Al4 As3 Sb1 [P-43m] by DFT-r2SCAN -> heat of formation -0.5 eV/atom
TaNbP2 [Cm], Ge substituting for P (site 1 of 6), 16.7% Ge by DFT-r2SCAN (remark: doubtful) -> mean density of states in a window of roughly ±0.4 eV centred on E<sub>F</sub> 0.332 states/eV per atom
Si2GeO6 [C222] by DFT (LDA) (remark: doubtful: it includes the strain energy of another functional's geometry) -> SiO<sub>2</sub>–GeO<sub>2</sub> mixing energy (P6422 endmembers as reference) 5.781 meV per atom
InGaAsSb [R3m], (11-20) surface, 6.4 Å film by DFT (LDA) -> surface energy γ 0.5 J/m2